Calculated properties

The band of the rock of CH3 bonded to Si (the higher in wavenumber of 2 such; 3 modes per cell) at the reacting site after the step O-H* + SiMe3(NMe2) → O-SiMe3* + HNMe2 on hydroxyl-terminated monoclinic HfO2(-111) with 2.3 terminal and 2.3 bridged OH per nm² (1.3 nm² per periodic cell) was studied in GGA-PBEsol (remark: not checked against measurements; the product may have lower forms), where its IR band intensity per simulation cell (electric field along the surface normal) equals 0.5 km/mol. Within r²SCAN+rVV10, the ligand transfer F* + AlCl(CH3)2 → Cl* + AlF(CH3)2, which hands Cl to a top Zn atom (originally bonded to 5 F; already with 1 Cl in place of as many F) on ZnF2(110) slab (1.65 nm² slab cell) (remark: other bonds change too) is found to have an interatomic Cl-Zn distance in the activated complex (bond made by the reaction) of 2.25 Å, an interatomic Al-F distance in the activated complex (bond made by the reaction) of 1.91 Å, an aluminum-chlorine distance in the transition-state geometry, for the bond that breaks of 3.23 Å, a F–Zn separation at the saddle point (shortest of 3 bonds broken in the reaction) of 2.17 Å, a F–Zn separation at the saddle point (longest of 3 bonds broken in the reaction) of 2.24 Å and a lower bound on the imaginary frequency of the transition state of 76 cm-1. The reaction Ga-O + NH3 → Ga-NH2 + H-O of one molecule with one Ga-O bond in InGaZnO4 in non-crystalline form (at a representative 1.84 Å Ga–O bond, with the attacked Ga coordinated by 4 O, and the leaving O by 2 Ga and 1 Zn at 115° and 122° to that bond) was studied in r²SCAN on r²SCAN+rVV10 geometries (remark: not checked against measurements; a learned potential made the glass; other bonds change too; the search is unsure in glasses with a metal; includes a lasting rearrangement of the glass), where its relative energy ΔE of the reactant complex (free gas + empty glass = 0) equals 1.31 eV. Within r²SCAN, Ca migration by the vacancy mechanism in cubic Sc2O3 (space group Ia-3) (path: the lowest for long-range travel, on Sc's site, paired with a vacancy of Sc, charge -4) (remark: the pair may not be bound; a rival form or path lies close; not checked against measurements) is found to have an activation energy for migration under hydrostatic strain, volume change -1.5% of 2.478 eV, an activation energy for migration under hydrostatic strain, volume change +1.5% of 2.454 eV, a lowest migration barrier over all orientations under -2% biaxial strain in the (001) plane of 2.345 eV, a lowest migration barrier over all orientations under +2% biaxial strain in the (001) plane of 2.264 eV, a diffusion barrier for the most favourable orientation under uniaxial [110] loading, strain -1% of 2.425 eV and a diffusion barrier for the most favourable orientation under uniaxial [110] loading, strain +1% of 2.466 eV.